Calculated properties

| Crystal | Symmetry | Case | Method | Remark | Result | lab value |
|---|---|---|---|---|---|---|
| free-standing Hf0.5Zr0.5O2 slab (parent phase: polar orthorhombic Pca21, orientation: (110), cation layers: 8) | - | polar axis along c, alternating Hf and Zr planes, 1 HF adsorbed per 37 Å² surface cell on each side | one-shot HSE06 on r²SCAN+rVV10 orbitals and geometries | not checked against measurements; sensitive to the arrangement of H; the k-mesh can miss a band edge | ionisation energy (mean of both faces) 8.22 eV; electron affinity (mean of both faces) 2.49 eV; calculated band gap (counting any surface states) 5.7 eV | - |
| chlorine-passivated silicon (001) surface with 2×1 periodicity | - | reaction SiH3(g) + Cl* → SiH3Cl(g) (abstraction by a radical) at a surface Ge atom next to Ge, surface supercell of 2.36 nm² | r²SCAN+rVV10 | this method missed its lab check on barriers; a barrierless path may exist | activation barrier (from the adsorbed state) 0.00 eV; transition-state energy (relative to the separated reactants) -0.15 eV; reverse barrier (from the adsorbed products) 1.11 eV; overall barrier (largest rise from any state to a later one, desorption included) 0.25 eV | - |
| P42/nmc-phase HfO2 whose cation sites are 6.25% Nd and whose O sites are 1.56% vacant, the vacancies compensating the dopant | - | in-plane cell vectors of the polar phase's (111) plane scaled by -2% biaxial strain, own orientation of lowest energy, one special quasi-random Hf30Nd2O63 cell | r²SCAN+rVV10 | not checked against measurements; the tetragonal cell is distorted, and is tetragonal only on average | shortest edge of the pseudocubic cell 5.076 Å; middle edge of the pseudocubic cell 5.089 Å; longest edge of the pseudocubic cell 5.151 Å | - |
| diamond cubic Si | Fd-3m | Mn on Si's site, charge -1, spin 2, about Cs symmetry | DFT-HSE06 | may be spin-contaminated | net spin on all the Mn atoms 4.35 electrons; net spin on all the Si atoms -0.34 electrons | - |
| Ru(CH2CHCH2)2(a) → Ru(CH2CHCH2)(CH2CCH2)(a) + H(a) on the Ru(0001) facet | - | - | optB88-vdW//rev-vdW-DF2 | this method puts whole depositions too far uphill | reaction energy (each species adsorbed separately) -0.32 eV | - |
| Σ13 (320)[001] symmetric tilt grain boundary in rutile SnO2 | - | - | DFT-HSE06 | from thin grains and few k-points, so it can be tenths of an eV off; may depend on the cell's size | calculated band gap 2.72 eV; highest occupied level relative to the bulk valence band maximum -0.05 eV; lowest empty level relative to the bulk conduction band minimum -0.26 eV | - |
| amorphous HfO2 surface with an OH density of 6.7 nm⁻² | - | reaction [C4H9S]* + HfCp(NMe2)3 → NMe2* + [C4H9S]Hf(C5H5)(NMe2)2 (HfCp(NMe2)3 = (cyclopentadienyl)tris(dimethylamido)hafnium) at a full inhibitor layer of butanethiol (bound by BuSH + OH* → C4H9S* + H2O; 3.3 per nm²), supercell area of 1.19 nm² | r²SCAN+rVV10 | not checked against measurements; one patch of a glass that a learned potential made | reaction energy (from the separated reactants to the adsorbed products) -0.39 eV; reaction energy (from the separated reactants to the separated products) 0.04 eV | - |
| Ta4N5 | I4/m | interstitial Ag diffusion | optB86b-vdW on r²SCAN geometries | not checked against measurements; a lower path may be missing | migration barrier (along [001]) 4.21 eV; upper bound on the migration barrier (in all three dimensions) 4.67 eV; solution energy at the highest saddle (against bulk Ag) 8.54 eV | - |
| B2H6 adsorbed on bare C54-TiSi2(001) | - | coverage 0.64 per nm², reacted: 1 of its B on 1 Ti, 1 of its B on 1 Si and 1 Ti, 3 of its H on 1 Ti, rearranged, and in the adsorbate 1 B-H bond opened | optB88-vdW | not checked against measurements; the thin slab distorts; the surface is metastable, as it has a lower form; other products may be lower | reactive adsorption energy from the gas (negative if exothermic) -1.34 eV | - |
| adsorbate-free W (110) facet | - | F atom (bonded to 3 W of the surface) of reacted HF (split into F (on W) and H (on W)), θ = 0.88 nm⁻² | r²SCAN ΔSCF on r²SCAN+rVV10 geometries | not checked against measurements; other products may be lower | core-level F 1s binding-energy shift (relative to F bonded to H in gaseous HF, after adding the adsorbate-free surface's work function) -4.56 eV; initial-state part of the F 1s shift (relative to F bonded to H in gaseous HF, after adding the adsorbate-free surface's work function) 1.26 eV; final-state (screening) part of the F 1s shift (relative to F bonded to H in gaseous HF, after adding the adsorbate-free surface's work function) -5.82 eV | - |
| reaction cyclo[CH(SiH)CHCHCHCH]* → cyclo[CH(Si)CHCHCHCH]* + H* on Si-terminated NbSi2(10-12) | - | - | harmonic transition-state theory on rev-vdW-DF2 | this method missed its lab check on barriers | log10 of the forward rate constant in s⁻¹ (200 °C) 13.0; log10 of the forward rate constant in s⁻¹ (300 °C) 13.1; log10 of the forward rate constant in s⁻¹ (400 °C) 13.1; log10 of the backward rate constant in s⁻¹ (300 °C, per site at unit coverages) 9.8 | - |
| SiI3CH2CHCH2–NiSi(010) adsorption system (nickel/silicon surface termination, Miller indices in the b < a < c setting) | - | - | detailed balance with unit sticking on rev-vdW-DF2 | this method missed its lab check on binding energies | log10 of the desorption rate constant in s⁻¹ (200 °C) -4.4; log10 of the desorption rate constant in s⁻¹ (300 °C) -0.1; log10 of the desorption rate constant in s⁻¹ (400 °C) 2.9 | - |
| rearranged form of amorphous Al2O3 with F, after replacing 2.7 O per nm² by 2 F each | - | removal of one surface atom as AlF3(g), 1.11 nm² cell | r²SCAN+rVV10 | not checked against measurements; an upper bound; one patch of a glass that a learned potential made | removal energy (at the easiest site found, with any ligands taken from the surface) 2.98 eV | - |
| reaction AsHF2(g) + e⁻ → AsHF(g) + F⁻(g) | - | - | CCSD(T)//ωB97X-D3(BJ) | not checked against measurements | thermochemical threshold energy at 0 K 1.32 eV | - |
| a-SiO2 (4.1 OH/nm²) | - | band of the Si-H stretch of SiH2 bonded to two O (2 modes per cell) at the reacting site after the step O-H* + O-SiH3* → (O)2SiH2* + H2 (earlier: SiH3(NiPr2) binds at O-H and loses NiPr2 as HNiPr2), simulation cell of 1.5 nm² | rev-vdW-DF2 | such values missed their lab check in r2SCAN+rVV10; one small patch, and a learned potential made the glass; the product may have lower forms | harmonic wavenumber (intensity-weighted mean) 2219 cm-1 | - |
| O⁻ formation from gaseous SOCl by electron-induced ion-pair dissociation, leaving SCl⁺ | - | - | B2GP-PLYP-D3(BJ)//ωB97X-D3(BJ) | not checked against measurements | thermochemical threshold energy at 0 K 12.84 eV | - |
| Ir | Fm-3m | free-standing 1.11 nm thick (111) film, 5 atomic layers | PBEsol on rescaled r²SCAN geometries | - | largest atomic magnetic moment 0.00 μB | - |
| La on W's site in free-standing monolayer 2H-WS2 | - | - | DFT-HSE06 | such sites, shapes and spins missed their lab check | net spin moment (charge -2) 1 μB; distance from the La atom to its nearest neighbour, S (charge -2) 2.70 Å; Bader charge of the La atom (charge -2) 1.58 e | - |
| B-O bond cleavage in B(OH)2-OSi(OH)3 (a borosilicate glass cluster model) by F⁻ in aqueous solution | - | 1 M etchant, 3 more waters treated explicitly, associative channel, distinct from the lowest-lying path found | PBE0-D3(BJ)/SMD//B3LYP-D4 | this method missed its lab check | Gibbs energy barrier at 25 °C (largest rise from the reactants or any minimum reached first) 74.7 kJ/mol | - |
| cubic indium monophosphide | F-43m | indium–phosphorus divacancy (V_In–V_P), global-minimum configuration found for each charge state | DD-r²SCAN | - | transition level above valence band (+1/0) 0.33 eV; pressure coefficient of the transition level's height above the valence band (+1/0) -41 meV/GPa; pressure coefficient of the transition level's depth below the conduction band (+1/0) 129 meV/GPa | - |
| gaseous ozone (O3) | - | O atom (bonded to 2 O), isolated gas-phase molecule | r²SCAN on r²SCAN+rVV10 geometries | - | Bader charge of O (ground state) 0.20 e; Bader charge of O (with the core hole, counting its charge) 0.21 e | - |
| Cu (copper) | Fm-3m | one argon atom captured by a single vacancy, Ar coordinated by 12 Cu | DFT-r2SCAN | - | vibrational energy ħω of Ar in the fixed host (lowest of three modes) 20 meV; vibrational energy ħω of Ar in the fixed host (middle of three modes) 20 meV; vibrational energy ħω of Ar in the fixed host (highest of three modes) 20 meV | - |
| cyclo[CCHCHCHCH] adsorbed on Al/Co-terminated CoAl(110) | - | - | rev-vdW-DF2 | - | shortest bond from adsorbate C to surface Al 1.98 Å; shortest bond from adsorbate C to surface Co 2.07 Å; longest C-C bond length within the adsorbate 1.47 Å; C-H bond length within the adsorbate 1.09 Å | - |
| Be-doped rock-salt MgO (1 Be replacing Mg in 16 formula units) | - | coherent (001) layer, biaxial misfit strain um = +1%, Cm phase, pseudo-cubic axes ordered a ≤ b | DFT-PBEsol | not checked against measurements; includes local shifts around the defects | mean polar displacement of Mg along a 0.020 Å; mean polar displacement of Mg along b 0.020 Å; mean polar displacement of Mg along c 0.016 Å; ionic polarization from formal charges 11.6 μC/cm² | - |
| 3C-carborundum | F-43m | substitutional Sc on the Si site | DD-RSH-CAM | less sure for a partly filled d or f shell; this method missed its lab check | transition level above valence band (0/-1) 0.73 eV; transition level below conduction band (0/-1) 1.72 eV | SiC (6H, P63mc): defect level above the valence band = 0.24 eV (for Sc, acceptor, first of two levels, thermal ionisation energy); SiC (phase not stated): defect level above the valence band = 0.5 eV (for Sc, acceptor, thermal activation energy at low concentration) |
| (0001)-oriented β-Si3N4 with surface concentrations of 6.0 × 10¹⁴ NH2/cm² and 6.0 × 10¹⁴ NH/cm² | - | N atom (in C4H11NSi; bonded to 2 C and Si) of the adsorbed product of the step N-SiH2(NEt2)* + H → N-SiH2(NEtCHMe)* + H2 (earlier: SiH2(NEt2)2 binds at N-H and loses NEt2 as HNEt2), θ = 0.67 nm⁻² | r²SCAN ΔSCF on r²SCAN+rVV10 geometries | its lab check passed, but had no case like this; the product may have lower forms | core-level N 1s binding energy (from the vacuum level of the adsorbate-free surface, calibrated to one measured line) 402.91 eV; core-level N 1s binding-energy shift (relative to the substrate's own line) 2.49 eV; initial-state part of the N 1s shift (relative to the substrate's own line) 1.91 eV; final-state (screening) part of the N 1s shift (relative to the substrate's own line) 0.58 eV | - |
| N occupying the oxygen site in amorphous 3:1:2 In-Ga-Zn oxide | - | O site, defect-free cell: d(O–Ga) = 1.88 Å, d(O–Zn) = 1.98 Å, d(O–In) = 2.11, 2.27 Å | DFT-HSE06 | a learned potential made the glass; not checked against measurements, and a related check on crystals missed; the RPA puts such levels lower in energy; one site in one model; may include the glass's own relaxation | transition level below conduction band (+1/-1) 0.91 eV | - |
| free-standing ZrO2 slab (parent phase: polar orthorhombic Pca21, orientation: (101), cation layers: 8) | - | c as the polar axis, biaxial strain of +1.5%, no adsorbates | PBEsol on r²SCAN+rVV10 geometries | not checked against measurements; it may have no barrier to the lower form; only metastable | vacuum level at the polarization's positive face minus that at its negative face -1.17 eV | - |
| reactant complex of the gas-phase ligand exchange Cu(P(CH3)3)(acac) + AlH3 → CuH(P(CH3)3) + AlH2(acac) | - | singlet; acac: acetylacetonate | ωB97X-D3(BJ) | - | entropy at 298 K and 1 bar relative to the separated reactants -161.3 J/(mol K); total Hirshfeld charge on the first reactant's atoms 0.34 e | - |
| zinc-blende aluminium arsenide | - | substitutional Sb on the Al site, net charge +2 e | DFT-r2SCAN | - | displacement of Sb from the lattice site 0.01 Å | - |
| gas-phase reaction SiCl3(CH2CH2CH3) + SiH3NHSiH3 → SiCl2(N(SiH3)2)(CH2CH2CH3) + HCl | - | second reactant: a molecular model of an imide bridge; surface modeled: silicon nitride | ωB97X-D3(BJ) | - | activation entropy at 298 K and 1 bar (from separated reactants, singlet path) -212.4 J/(mol K); zero-point contribution to the activation enthalpy (from separated reactants, singlet path) 5.3 kJ/mol | - |
| gas-phase negative-ion formation process GeI + e⁻ → I + Ge⁻ | - | - | PBE0-D3(BJ)//ωB97X-D3(BJ) | not checked against measurements | thermochemical threshold energy at 0 K 1.67 eV | - |